{"compound": "amorphous gallium-zinc oxide (1:2 Ga:Zn)", "system": "O atom (bonded to 1 Ga and 2 Zn; 2.62 Å from the defect) at an O vacancy with one H 3.8 Å away (charge -1; as H on metal; the missing O was bonded to 2 Ga and 1 Zn; the metals nearest to the vacant site are Zn at 1.7 Å, Ga at 1.8 Å, Zn at 2.1 Å, Zn at 2.4 Å and Zn at 2.8 Å)", "method": "HSE06 on r2SCAN geometries", "remark": "such values missed their lab check; a learned potential made the glass; metals trap two of the electrons, and in HSE06 such forms are almost never as stable as charge +1", "¹⁷O NMR quadrupolar coupling parameter C_Q [MHz]": 4.25}
{"compound": "gaseous Cu(nacnac)(NCMe)", "system": "name: (acetonitrile)(N,N'-dimethyl-2,4-pentanediiminato)copper", "method": "B2GP-PLYP-D3(BJ)//ωB97X-D3(BJ)", "remark": "not checked against measurements; the ion is at best metastable", "vertical detachment energy of the anion [eV]": 1.32}
{"compound": "fully strained Si₀.₅Ge₀.₅ on Si(001)", "system": "Si atom (bonded to 2 Si at 2.37 Å and 1 Ge at 2.56 Å; 2.0 Å from the defect's centre; 0.8 Å into the Si from the interface) at a Si vacancy (charge 0; 0.7 Å into the Si0.5Ge0.5 from the interface) in a stack", "method": "r2SCAN ΔSCF on HSE06 geometries", "remark": "atoms' shifts narrowly missed their lab check; one small model of the interface; the frozen core made Si's shifts 12% too large in test molecules", "Si 2p core-level shift relative to the same atom in the defect-free structure [eV]": 0.05}
{"compound": "an N vacancy with added 2 F near the interface of Si3N4 on the polar faces of Al0.25Ga0.75N", "system": "1.4 Å into the Al0.25Ga0.75N from interface 1, the metal face, (0001), of Al0.25Ga0.75N against Si3N4", "method": "HISS", "remark": "one site in one model; the same calculation in HSE06 missed its lab check", "(+1/-1) charge transition level above the VBM of Al₀.₂₅Ga₀.₇₅N [eV]": 3.63}
{"compound": "α-cristobalite SiO₂(101) with a single-silanol density of 4.9 nm⁻²", "system": "band of the Si-O stretch of O bonded to Mo and Si (mixed with the symmetric Mo-O stretch of O bonded to Mo; Mo-O stretch of O bonded to Mo and Si; one mode per cell) at the reacting site after the step O-SiMe3* + MoO2Cl2 → O-MoO2Cl* + SiMe3Cl (earlier: SiMe3(NMe2) binds at O-H and loses NMe2 as HNMe2), computational cell 1.6 nm² in area", "method": "r2SCAN+rVV10", "remark": "the product may have lower forms", "mean bond distance of the stretching bonds [Å]": 1.631, "axial component of the bond's Cartesian interatomic force constant [eV/Å²]": 20.7, "band composition (share of the assigned motion) [%]": 39}
{"compound": "Si at the Cu/β-Si₃N₄ coincidence phase boundary, (111) plane of Cu against (0001) plane of β-Si₃N₄", "system": "one solute atom per 0.50 nm², with Si₃N₄ strained -0.3% and -0.3% to fit a 9:1 surface-cell match at 0° rotation", "method": "PBEsol", "remark": "the same calculation in r2SCAN missed its lab check; an idealized interface, with no sites tried inside the Si3N4; the fracture surfaces are metastable; the conductor would break within itself first; includes a transfer of charge that parted faces wouldn't have", "Rice-Wang ΔW_sep per solute, solute retained on the cleaved Si₃N₄ surface (< 0 embrittling) [eV]": -0.46}
{"compound": "breaking of the Al-O bond by NH₃(aq) in aluminum silicate modeled as the cluster Al(OH)₂(H₂O)-OSi(OH)₃", "system": "with 3 extra explicit water molecules and 1 M etchant, route where the new group first attaches to the metal", "method": "LC-ωPBE-D3(BJ)/SMD//B3LYP-D4", "remark": "this method missed its lab check; includes the metal's uptake of water; the metal may hold too few waters; forms with a further bridge, which can be much lower, were left out", "ΔG of the first intermediate (bond unbroken, new non-aqua ligand on the metal) vs. separated reactants at 25 °C [kJ/mol]": -18.7}
{"compound": "silicon", "system": "(Ga_Si + Se_Si) complex, μ_tot(q = +1) = 0 μB, μ_tot(q = 0) = 1 μB", "method": "r²SCAN", "remark": "depends on the cell's size; this method missed its lab check", "donor level (+1/0) above E_v [eV]": 0.62, "donor level (+1/0) below E_c [eV]": 0.15}
{"compound": "outward P diffusion at the Si-terminated (112) surface of tetragonal MoSi₂", "system": "1.2 P nm⁻², initial state: lowest-energy site 2.15–4.3 Å deep, final state: lowest-energy site ≤ 2.15 Å deep", "method": "BEEF-vdW on rescaled rev-vdW-DF2 geometries", "remark": "not checked against measurements; metastable, as a structure with a displaced host atom lies over 1 eV lower; the saddle leads to a state with a displaced host atom; not the effective barrier, as the route passes a lower minimum that would trap the atom", "energy of the saddle point relative to the starting site, without zero-point energy [eV]": 0.15}
{"compound": "bare CaO(100)", "system": "reaction CaCl2(TMEDA)* + 2 H* (on O) → Ca vacancy holding 2 H + CaCl2(TMEDA)(g) (TMEDA = tetramethylethylenediamine) at a top Ca atom (originally bonded to 5 O), 1.37 nm² cell", "method": "HSE06-D3(BJ)//r2SCAN+rVV10", "remark": "not checked against measurements; a state may be metastable", "etch product desorption energy [eV]": 3.86}
{"compound": "elementary step CH₂NHC* → CHNHC* + H* at the Co/Si-terminated (110) surface of CoSi₂", "method": "RPBE//rev-vdW-DF2", "remark": "not checked against measurements", "reaction energy with each species adsorbed separately [eV]": 0.20}
{"compound": "the reaction AlH3(N(CH3)3)* → AlH2(N(CH3)3)* + H* on Al/Ni-terminated NiAl(110) precovered with 3.7 (Cp) per nm²", "system": "1.64 nm² cell", "method": "harmonic transition-state theory on optB88-vdW//rev-vdW-DF2", "remark": "the same calculation in rev-vdW-DF2 missed its lab check on clean surfaces' barriers; the layer rearranges into a higher form than its reference, and a lower one may exist; may be too fast, as any rise to the separated fragments isn't counted", "log10 k_f(200 °C) in s⁻¹": 12.2, "log10 k_f(300 °C) in s⁻¹": 12.4, "log10 k_f(400 °C) in s⁻¹": 12.5, "log₁₀ of the reaction probability per gas-surface collision at 300 °C, without blocking by the layer": 0.0}
{"compound": "In-Ga-Zn oxide (amorphous, 2:1:2 metal atomic ratio)", "system": "In atom (bonded to 6 O; 2.80 Å from the defect) at interstitial H (charge -1; as a hydroxyl; nearest metals In at 2.6 Å, In at 2.7 Å, Ga at 2.7 Å, In at 2.8 Å and In at 3.0 Å)", "method": "LAK on r2SCAN geometries", "remark": "such values missed their lab check, which had only other elements; a learned potential made the glass; it may ionize in a larger cell; metals trap two of the electrons, and in HSE06 such forms are almost never as stable as charge +1; includes a lasting rearrangement of the glass", "QCC C_Q for In-115 [MHz]": -312}
{"compound": "bixbyite indium(III) oxide", "space_group": "Ia-3", "system": "(Hf_In + Mg_In) complex, charge +1, spin 1/2, on the In site with 6 O at a mean 2.18 Å and the In site with 6 O at a mean 2.19 Å, about C1 symmetry, nucleus: In with 6 O at 2.13 to 2.19 Å, 2.19 Å from the atom with the most spin", "method": "r2SCAN on HSE06 geometries", "C_Q(¹¹⁵In) [MHz]": -83.5, "Voronoi spin population of the atom [electrons]": -0.009}
{"compound": "carbon", "space_group": "Fd-3m", "system": "As_C center, charge +1, atom: C with 3 C at 1.52 Å and 1 As at 1.77 Å, 1.8 Å from the defect", "method": "r2SCAN ΔSCF", "remark": "such values missed their lab check; one k-point can split like atoms by about 0.3 eV", "screening contribution to the C 1s binding-energy shift with respect to the pristine crystal [eV]": -0.11}
{"compound": "reaction MoCp2Cl2* + SiH3* → MoCp2Cl* + SiH3Cl* on Mo(110)", "method": "harmonic transition-state theory on r2SCAN+rVV10//rev-vdW-DF2", "remark": "the same calculation in rev-vdW-DF2 missed its lab check on barriers; an adsorbate's ring lies on the surface, and has nearly left its metal; the barrier may be far too high, as the path may not begin at the reactant's lowest pose; only an estimate, as no saddle converged", "log10 of the reverse rate constant in s⁻¹ at 300 °C, per site at unit coverages": -22.4}
{"compound": "additional manganese atom in the amorphous Al₂O₃ matrix", "system": "lowest-energy site per supercell, averaged over supercells", "method": "r2SCAN+rVV10 on r2SCAN geometries", "remark": "not checked against measurements; a learned potential made the glass; charge or spin leaves the guest in some cells", "double donor level (+2/+1) above E_v [eV]": 3.50}
{"compound": "amorphous indium-gallium oxide (1:5 In:Ga)", "system": "O atom (bonded to 1 In and 2 Ga; 3.36 Å from the defect) at an O vacancy with two H 4.2 and 7.2 Å away (charge +2; as one H on metal and a hydroxyl; the missing O was bonded to 3 Ga; the metals nearest to the vacant site are Ga at 1.9 Å, Ga at 2.2 Å, Ga at 2.3 Å, Ga at 3.0 Å and Ga at 3.0 Å)", "method": "HSE06 on r2SCAN geometries", "remark": "such values missed their lab check; a learned potential made the glass", "¹⁷O NMR quadrupolar coupling parameter C_Q [MHz]": 5.27}
{"compound": "cell of 16 BaO formula units in the NaCl structure with 4 Ca substituting for Ba", "system": "one SQS supercell relaxed to zero stress, P1 symmetry, pseudocubic a ≤ b ≤ c", "method": "PBEsol", "remark": "not checked against measurements; the cell is polar, so this may be a frozen ferroelectric's response; includes local shifts around the defects", "point-charge polarization with formal ionic charges [μC/cm2]": 16.8}
{"compound": "slab model of the antipolar orthorhombic Pbca HfO₂ (210) surface (free-standing, 8 cation layers)", "system": "orientation given for a 10.0 × 5.2 × 5.0 Å bulk cell, each surface carrying 6 adsorbed H₂O per 73 Å²", "method": "PBEsol on r2SCAN+rVV10 geometries", "remark": "not checked against measurements; sensitive to the arrangement of H", "absolute vacuum-level difference between the two surfaces [eV]": 0.00}
{"compound": "Al(CH₃)₂Cl₂ adsorbed on RuAl(110) exposing both Al and Ru atoms", "method": "r2SCAN+rVV10//rev-vdW-DF2", "remark": "the same calculation in rev-vdW-DF2 missed its lab check; a bond is so stretched that an adsorbate may be little more than its pieces; some starts fell apart, so it may be short-lived; the slab's lower magnetic state isn't used", "E_f (vs. Al(s), CH₄(g), HCl(g), H₂(g)) [eV]": -3.15}
{"compound": "F interstitial in amorphous In-Ga-Zn-O (In:Ga:Zn = 1:4:1)", "system": "total charge -1, fluoride configuration, F bonded 1.84 Å from one Ga and 2.19 Å from another", "method": "r²SCAN", "remark": "a learned potential made the glass", "harmonic frequency of the defect's highest localized mode with the host clamped [cm-1]": 478, "Bader charge on that F atom [e]": -0.79}
{"compound": "the reaction COOH* → COH* + O* on Ir(100)", "method": "rev-vdW-DF2", "remark": "this method missed its lab check", "barrier height from the adsorbed reactant to the transition state [eV]": 0.81}
{"compound": "theta-phase CuAl₂, (101)[010] symmetric tilt GB, Zr on Al site", "system": "Al substitutional site, 1.4 Å off the boundary plane, 1 solute/0.92 nm²", "method": "r²SCAN", "remark": "not checked against measurements; a lower structure of the clean boundary exists", "segregation energy from substitutional solution in the CuAl₂ bulk (negative when the solute is bound) [eV]": -0.22}
{"compound": "amorphous gallium-zinc oxide (1:5 Ga:Zn)", "system": "H atom (of a hydroxyl; nearest O at 0.993 and 1.83 Å; its O has Ga at 1.93 Å (which has 4 O), Zn at 2.13 Å (4 O), Zn at 2.19 Å (4 O)) at interstitial H (charge +1; as a hydroxyl; nearest metals Zn at 2.4 Å, Ga at 2.5 Å, Zn at 2.6 Å, Ga at 2.6 Å and Zn at 2.8 Å)", "method": "LAK on r2SCAN geometries", "remark": "such values missed their lab check, which had only other elements; a learned potential made the glass", "nuclear quadrupole coupling constant C_Q of ²H [MHz]": 0.214, "EFG asymmetry parameter η": 0.04}
{"compound": "bare Ni(111)", "system": "C atom (in C2H5Zn; bonded to 3 H and C) of the adsorbed product of the step ZnEt2 → ZnEt* + Et*, coverage 1.20 per nm²", "method": "r2SCAN on r2SCAN+rVV10 geometries", "remark": "the product may have lower forms; the hole is probably overscreened in this small cell; a charge-transfer final state, so the main line may lie higher", "Bader charge of C with the core hole (hole charge included) [e]": -1.09, "change in adsorbate Bader electron population from the ground state to the core-hole state (overestimates electron transfer)": 0.55}
{"compound": "bare Rh(111)", "system": "band of the bend of CH bonded to two C and Rh (the 5th highest in wavenumber of 6 such; 2 modes per cell) at the reacting site after the step RuCp2 → Ru(C5H5)* + C5H5*, 1.0 nm² cell", "method": "r2SCAN+rVV10", "remark": "such values missed their lab check in r2SCAN+rVV10; the product may have lower forms", "harmonic wavenumber of the lowest mode in the band [cm-1]": 888, "harmonic wavenumber of the highest mode in the band [cm-1]": 893}
{"compound": "H₃PO₄-mediated hydrolytic cleavage of the Si–Si bond of the silicon model cluster Si(SiH₃)₂F-SiH₃ in water", "system": "1 M etchant, 3 more waters treated explicitly, associative channel", "method": "r2SCAN-D4/SMD//B3LYP-D4", "remark": "this method missed its lab check", "Gibbs free energy barrier at 25 °C (largest rise from the reactants or any preceding minimum) [kJ/mol]": 107.8, "log10 of the reaction rate per bond in 1/s from the Eyring equation at 25 °C with 1 M etchant": -6.1}
{"compound": "aqueous reaction Si(NH₂)(OH)₂-N(SiH₃)₂ + HF + HCl (Si–N cleavage, silicon nitride cluster model)", "system": "associative mechanism, 3 additional explicit waters, preformed etchant complex at 1 mol/L", "method": "r2SCAN-D4/SMD//B3LYP-D4", "remark": "this method missed its lab check; the change with temperature is unreliable; probably overstates the barrier, as another protonated group would leave first; ωB97M-V's Si-N barriers are far below those from measured etch rates", "log10 of the pseudo-first-order Eyring rate constant per bond in s⁻¹ at 80 °C and 1 mol/L preassociated etchant": 9.9}
{"compound": "Ge–O bond cleavage in Ge(OH)₃-OGe(OH)₃ (a cluster model of GeO₂) by HF in aqueous solution", "system": "no additional explicit waters, 1 M etchant, associative alternative to the lowest path found", "method": "ωB97M-V/C-PCM//B3LYP-D4", "remark": "this method missed its lab check", "Gibbs free energy barrier at 25 °C (largest rise from the reactants or any preceding minimum) [kJ/mol]": 84.0}
{"compound": "the reaction CH3CH2OH* → CH3CH2O* + H* on Ru(0001) precovered with 5.9 CH3 per nm²", "system": "1.02 nm² cell", "method": "optB88-vdW//rev-vdW-DF2", "remark": "the same calculation in rev-vdW-DF2 missed its lab check on clean surfaces' barriers; any barrier to entering the layer is left out", "E_TS − E(gas-phase reactant) [eV]": -0.04}
{"compound": "aluminum nitride", "system": "(Si_Al + Zr_Al) complex, charge 0, spin 1, about C1 symmetry, nucleus: Al with 4 N at 1.89 to 1.94 Å, 2.8 Å from the atom with the most spin", "method": "HSE06", "e²qQ/h of ²⁷Al [MHz]": 3.73, "EFG asymmetry parameter η": 0.48, "Voronoi spin population of the atom [electrons]": 0.120, "local p-channel spin population (PAW-sphere projection) [electrons]": 0.012, "integrated d spin density inside the atomic PAW sphere [electrons]": 0.018}